First-principles data

formula & space group & method & bulk modulus [GPa] \\
\hline
LaYAg2 & Amm2 & DFT (PBEsol) & 60 \\
InPt$_2$Mg$_3$ & No. 123 & SG4 & 82 \\
In3PAsSb & P3m1 & DFT (PBEsol) & 53 \\
CoFeSc$_3$Mg & No. 139 & DFT (PBEsol) & 81 \\
Al$_2$GaScN$_4$ & No. 65 & DFT (PBEsol) & 240 \\
SnMg$_2$GeP$_4$ & No. 82 & PET-MAD-S 1.6 (machine-learned potential) & 62 \\
CoSr$_2$BaSi$_2$O$_8$ & No. 164 & DFT (PBEsol) & 106 \\
ZrSiP2 & Pm & DFT (PBEsol) & 127 \\